K2InPuCl6 [P2_1/c] by r²SCAN+U -> first-neighbor distance r(Pu–Cl) 2.72 Å, first-neighbor distance r(In–Cl) 3.09 Å, first-neighbor distance r(K–Cl) 3.14 Å
AgHgSeCl [Pbam] by r²SCAN+rVV10 -> first-neighbor distance r(Hg–Se) 2.49 Å, first-neighbor distance r(Ag–Cl) 2.52 Å